Computed values

Task: estimate the HISS result for HfRh2Ag (space group P4/mmm).
Answer: density of states N(E) averaged over approximately E_F ± 0.4 eV 0.484 states/eV per atom

Task: estimate the r2SCAN meta-GGA result for cadmium at the indium position in Mg6LaIn2 (space group P4/mmm) (sublattice concentration 1/8).
Answer: density of states N(E) averaged over approximately E_F ± 0.4 eV 0.379 states/eV per atom

Task: estimate the r2SCAN meta-GGA result for neutral antisite aluminum on the iridium sublattice in LaIr2Al3 (space group P6/mmm) (supercell size: 36 atoms).
Answer: density of states N(E) averaged over approximately E_F ± 0.4 eV 0.549 states/eV per atom

Q: What does MS-PBEl give for ZrW2Cr2MoN6 (space group P312)?
A: The density of states N(E) averaged over approximately E_F ± 0.4 eV is 0.537 states/eV per atom.

Task: estimate the HSE06 hybrid DFT result for a neutral zirconium vacancy defect in HfZrTi4N6 (space group P3m1) (supercell size: 48 atoms).
Answer: density of states N(E) averaged over approximately E_F ± 0.4 eV 0.302 states/eV per atom

Q: What does r2SCAN meta-GGA give for BaMnP (space group P4/nmm)?
A: The density of states N(E) averaged over approximately E_F ± 0.4 eV is 0.604 states/eV per atom, the spin polarization near E_F is -27.90 % and the highest spin magnetic moment among all atomic sites is 2.037 Bohr magnetons.

Task: estimate the r²SCAN+D3(BJ)+SOC result for L10 AuCu.
Answer: density of states N(E) averaged over approximately E_F ± 0.4 eV 0.288 states/eV per atom

Q: What does r2SCAN meta-GGA give for a neutral Mo vacancy in W3MoC4 (space group P-6m2) (32-atom cell)?
A: The density of states N(E) averaged over approximately E_F ± 0.4 eV is 0.210 states/eV per atom.

Q: What does r2SCAN meta-GGA give for a neutral carbon vacancy defect in Nb4V2CN5 (space group P3m1) (supercell size: 48 atoms)?
A: The density of states N(E) averaged over approximately E_F ± 0.4 eV is 0.342 states/eV per atom.

Q: What does HSE12 give for Y8C3NS4 (space group R-3m)?
A: The density of states N(E) averaged over approximately E_F ± 0.4 eV is 0.122 states/eV per atom.

Task: estimate the r2SCAN meta-GGA result for a neutral yttrium vacancy defect in Mg3Y3Au2Ga (space group P-62m) (supercell size: 27 atoms).
Answer: density of states N(E) averaged over approximately E_F ± 0.4 eV 0.637 states/eV per atom

Task: estimate the TASK result for Ir2Rh (space group I41/amd).
Answer: density of states N(E) averaged over approximately E_F ± 0.4 eV 1.006 states/eV per atom

Q: What does r2SCAN meta-GGA give for LaPtPd4 (space group Cmmm)?
A: The density of states N(E) averaged over approximately E_F ± 0.4 eV is 0.681 states/eV per atom, the Voigt–Reuss–Hill shear modulus is 54.64 GPa, the Hill Young's modulus E_H is 146.2 GPa, the Hill-averaged Poisson ratio is 0.338, the longitudinal sound velocity v_l (polycrystalline) is 4.421 km/s and the v_t (polycrystal) is 2.190 km/s.

Q: What does r2SCAN meta-GGA give for a neutral silicon vacancy defect (next to 1 Mo, 5 Si and 4 Ti) in TiWMo2Si8 (space group P4/mmm) (supercell size: 48 atoms)?
A: The density of states N(E) averaged over approximately E_F ± 0.4 eV is 0.274 states/eV per atom.

Q: What does r2SCAN meta-GGA give for a neutral iridium vacancy defect in Sr2Ir3Rh (space group R-3m) (supercell size: 24 atoms)?
A: The density of states N(E) averaged over approximately E_F ± 0.4 eV is 0.918 states/eV per atom.

Q: What does r2SCAN meta-GGA give for neutral antisite gold on the zinc sublattice (11-fold site) in Au2Zn3Sn2 (space group P63/mmc) (supercell size: 42 atoms)?
A: The density of states N(E) averaged over approximately E_F ± 0.4 eV is 0.307 states/eV per atom.

Q: What does HSE06 hybrid DFT give for neutral antisite tin on the zirconium sublattice (next to 3 C) in Zr4Sn2CN (space group P-3m1) (supercell size: 32 atoms)?
A: The density of states N(E) averaged over approximately E_F ± 0.4 eV is 0.346 states/eV per atom.

Task: estimate the optB88-vdW result for LaIrPtGa2 (space group Cmme).
Answer: density of states N(E) averaged over approximately E_F ± 0.4 eV 0.507 states/eV per atom

Task: estimate the HSE06 hybrid DFT result for antimony at the arsenic position in Pd2AsTe (space group P21/c) (sublattice concentration 1/8).
Answer: density of states N(E) averaged over approximately E_F ± 0.4 eV 0.368 states/eV per atom

Task: estimate the DFT (PBEsol) result for a neutral H interstitial in BaAu4In6 (space group P-6m2) (33-atom cell).
Answer: density of states N(E) averaged over approximately E_F ± 0.4 eV 0.359 states/eV per atom

Q: What does optPBE-vdW give for TiRu6Al5 (space group Cmmm)?
A: The density of states N(E) averaged over approximately E_F ± 0.4 eV is 0.731 states/eV per atom.

Q: What does r2SCAN meta-GGA give for Sc2Rh4Pt2B (space group I4/mmm)?
A: The density of states N(E) averaged over approximately E_F ± 0.4 eV is 0.625 states/eV per atom.

Task: estimate the r2SCAN meta-GGA result for TiCuAl6 (space group Cmmm).
Answer: density of states N(E) averaged over approximately E_F ± 0.4 eV 0.323 states/eV per atom

Task: estimate the r²SCAN+rVV10 result for Te substituting for B in AlB2-type VB2 (space group P6/mmm) (6.25% Te).
Answer: density of states N(E) averaged over approximately E_F ± 0.4 eV 0.542 states/eV per atom

Q: What does r2SCAN meta-GGA give for neutral antisite iron on the zinc sublattice in Ta4FeZn (space group P4/mcc) (supercell size: 24 atoms)?
A: The density of states N(E) averaged over approximately E_F ± 0.4 eV is 1.001 states/eV per atom.

Task: estimate the mBEEF result for neutral hydrogen at an interstitial site in TaCu3Zn2 (space group P4/mmm) (supercell size: 24 atoms).
Answer: density of states N(E) averaged over approximately E_F ± 0.4 eV 0.353 states/eV per atom

Q: What does MS-B86bl give for Cd substituting for Au in Sc4Ir2Au (space group R-3m) (1 in 4)?
A: The density of states N(E) averaged over approximately E_F ± 0.4 eV is 0.572 states/eV per atom.

Q: What does r2SCAN meta-GGA give for zinc at the cobalt position in Sc3Co2Pd (space group P4/mmm) (sublattice concentration 1/8)?
A: The density of states N(E) averaged over approximately E_F ± 0.4 eV is 0.449 states/eV per atom, the spin polarization near E_F is 22.48 % and the highest spin magnetic moment among all atomic sites is 1.337 Bohr magnetons.

Task: estimate the rMS-RPBEl result for ScNi7 (space group P-6m2).
Answer: density of states N(E) averaged over approximately E_F ± 0.4 eV 1.102 states/eV per atom, spin polarization near E_F -55.35 % and highest spin magnetic moment among all atomic sites 0.484 Bohr magnetons

Task: estimate the HSE06 hybrid DFT result for neutral antisite tantalum on the palladium sublattice (site 4 of 4) in Y2TaPd9 (space group P4/mmm) (supercell size: 24 atoms).
Answer: density of states N(E) averaged over approximately E_F ± 0.4 eV 0.337 states/eV per atom

Q: What does r²SCAN+D3(BJ) give for a neutral oxygen vacancy defect (next to 2 V and 1 W) in W2TiVO8 (space group P2/m) (supercell size: 24 atoms) (remark: not the ground state)?
A: The density of states N(E) averaged over approximately E_F ± 0.4 eV is 0.332 states/eV per atom, the spin polarization near E_F is 25.34 %, the total spin moment m_s of the cell is 5.918 Bohr magnetons and the highest spin magnetic moment among all atomic sites is 1.787 Bohr magnetons.

Q: What does WC give for zinc at the magnesium position (site 1 of 2) in CaMg6Y (space group P4/mmm) (sublattice concentration 1/24)?
A: The density of states N(E) averaged over approximately E_F ± 0.4 eV is 0.752 states/eV per atom.